Calculated properties

Task: estimate the GGA-PBEsol result for tetragonal Ba2IrCuO6 (space group I4/m) (+3% equibiaxial strain in (100), other strain components zero).
Answer: spin polarization ratio near the Fermi energy 46.98 % and mean biaxial stress (tension positive) 6.463 GPa

Q: What does r²SCAN give for trigonal NiTi (space group P31m) (uniaxial strain ∥ [0001]: -2%)?
A: The spin polarization ratio near the Fermi energy is 22.59 % and the largest atomic spin magnetic moment is 0.384 μ_B.

Q: What does r2SCAN+D3(BJ) give for W2VSe4Te2 (space group P3m1) (-1% biaxial strain in the (0001) plane) (remark: doubtful)?
A: The spin polarization ratio near the Fermi energy is -93.48 %.

Task: estimate the LDA result for rhombohedral V3CrN4 (space group R-3m).
Answer: spin polarization ratio near the Fermi energy 7.20 %

Task: estimate the LDA result for tetragonal Rb2VBr5 (space group I4mm).
Answer: spin polarization ratio near the Fermi energy 100 % and largest atomic spin magnetic moment 1.688 μ_B

Q: What does LDA give for CuCr2S4 (space group Fd-3m) (started as I41/amd) (remark: doubtful: differences from other cells or methods may come from unequal k-meshes, smearings or other settings)?
A: The spin polarization ratio near the Fermi energy is 74.57 %.

Q: What does r²SCAN give for orthorhombic La2CuN3 (space group Immm) (remark: doubtful)?
A: The spin polarization ratio near the Fermi energy is -50.66 %.

Q: What does LDA give for bunsenite (NiO)?
A: The spin polarization ratio near the Fermi energy is -10.14 %.

Q: What does MS-B86bl give for tetragonal La2Ni3MnGe4 (space group P-4m2) (remark: doubtful)?
A: The spin polarization ratio near the Fermi energy is 2.24 %.

Task: estimate the r2SCAN+rVV10 result for tetragonal Pd2Co3Pt2Ni (space group I-4m2).
Answer: spin polarization ratio near the Fermi energy -69.63 % and largest atomic spin magnetic moment 2.256 μ_B

Task: estimate the GGA-PBEsol result for trigonal UCu2P2 (space group P-3m1) (biaxial ε_∥ = +2.25%, (10-10) plane).
Answer: spin polarization ratio near the Fermi energy 99.16 % and mean biaxial stress (tension positive) 5.182 GPa

Task: estimate the GGA-PBEsol result for orthorhombic CoNiB (space group Aem2) (biaxial ε_∥ = +0.75%, (100) plane) (remark: doubtful).
Answer: spin polarization ratio near the Fermi energy -22.41 %

Task: estimate the HSE result for Sc2CoPb (space group P4/mmm).
Answer: spin polarization ratio near the Fermi energy -7.88 %

Q: What does LDA give for tetragonal Sc3CoPt2 (space group P4/mmm) (biaxial ε_∥ = -0.75%, (001) plane) (remark: doubtful)?
A: The spin polarization ratio near the Fermi energy is -1.46 % and the largest atomic spin magnetic moment is 0.185 μ_B.

Task: estimate the r²SCAN result for hexagonal Y2TiAu6 (space group P6/mmm).
Answer: spin polarization ratio near the Fermi energy 5.02 % and largest atomic spin magnetic moment 0.933 μ_B

Task: estimate the r²SCAN result for tetragonal Al4MnPd5 (space group P4/mmm) (remark: not the ground state).
Answer: spin polarization ratio near the Fermi energy -6.46 % and largest atomic spin magnetic moment 4.269 μ_B

Task: estimate the PBEsol+U result for L12 USn3 (remark: not the ground state; doubtful).
Answer: spin polarization ratio near the Fermi energy 47.90 % and largest atomic spin magnetic moment 1.235 μ_B

Task: estimate the vdW-DF-cx result for Mn4AgC2As (space group P-6m2).
Answer: spin polarization ratio near the Fermi energy -47.20 % and largest atomic spin magnetic moment 2.273 μ_B

Q: What does GGA-PBEsol give for CoPt7 (space group Fm-3m)?
A: The spin polarization ratio near the Fermi energy is -33.44 %, the Hill-averaged shear modulus G_H is 90.04 GPa, the modulus of elasticity (Hill average) is 243.8 GPa, the elastic stiffness coefficient c11 is 369.1 GPa, the elastic stiffness coefficient c12 is 232.6 GPa and the elastic stiffness coefficient c44 is 108.4 GPa.

Q: What does r²SCAN give for Sr3MnN3 (space group P63/m) (-1% biaxial strain in the (0001) plane) (remark: doubtful)?
A: The spin polarization ratio near the Fermi energy is 64.35 %.

Task: estimate the AM05 result for orthorhombic RuPd2Pt6 (space group Immm).
Answer: spin polarization ratio near the Fermi energy 0.87 %

Task: estimate the GGA-PBEsol result for monoclinic CuGaO2 (space group Pm).
Answer: spin polarization ratio near the Fermi energy -7.29 %, largest atomic spin magnetic moment 0.087 μ_B and energy per atom referenced to the I-42d atomic arrangement 77.25 meV/atom

Task: estimate the HSE result for tetragonal Ba2RuPbS6 (space group P4/mmm) (4 GPa) (remark: doubtful).
Answer: spin polarization ratio near the Fermi energy -48.70 %

Task: estimate the GGA-PBEsol result for trigonal Rb2CuNiCl6 (space group P-3m1) (+2% equibiaxial strain in (0001), other strain components zero).
Answer: spin polarization ratio near the Fermi energy -13.08 % and largest atomic spin magnetic moment 1.294 μ_B

Task: estimate the GGA-PBEsol result for monoclinic In3TiCu2O6 (space group C2/m) (remark: doubtful).
Answer: spin polarization ratio near the Fermi energy 8.88 %

Task: estimate the GGA-PBEsol result for tetragonal Mg5Pd4Fe (space group P4/mmm).
Answer: spin polarization ratio near the Fermi energy -28.86 % and largest atomic spin magnetic moment 2.372 μ_B

Task: estimate the GGA-PBEsol result for Yb2Eu2Bi2O (space group I4/mmm) (+4.5% biaxial strain in the (001) plane) (remark: 4f moments left out).
Answer: spin polarization ratio near the Fermi energy 98.27 %, largest atomic spin magnetic moment 6.626 μ_B, E_strained − E_unstrained 35.16 meV/atom and mean biaxial stress (tension positive) 4.565 GPa

Task: estimate the r2SCAN-L result for MnWP2 (space group P63/mmc) (remark: doubtful).
Answer: spin polarization ratio near the Fermi energy -23.10 %

Task: estimate the r²SCAN result for orthorhombic MnCr6Al6 (space group Immm) (fixed MnCr6Ga6 cell) (remark: doubtful).
Answer: spin polarization ratio near the Fermi energy 7.77 %

Q: What does LDA give for RuCu2Pt2Pd4 (space group Imm2) (remark: doubtful: the smearing may have much effect on the result)?
A: The spin polarization ratio near the Fermi energy is -1.46 % and the largest atomic spin magnetic moment is 0.727 μ_B.

Q: What does SCAN give for VTaMnGe (space group F-43m) (on the lattice of VCrMnGe)?
A: The spin polarization ratio near the Fermi energy is 13.85 % and the largest atomic spin magnetic moment is 2.055 μ_B.

Task: estimate the BEEF-vdW result for monoclinic BaV3O8 (space group C2/m).
Answer: spin polarization ratio near the Fermi energy 90.87 % and largest atomic spin magnetic moment 0.862 μ_B